First-principles data

PET-OMat-S (machine-learned potential) run on trigonal HfTi2CN2 [P3m1, no. 156], neutral Hf vacancy defect, 24-atom cell, from the pure elements finished: defect formation energy = 4.9 eV
SevenNet-l3i5 (machine-learned potential) run on ZB indium phosphide, neutral P vacancy defect, 32-atom cell, P-rich finished: defect formation energy = 2.2 eV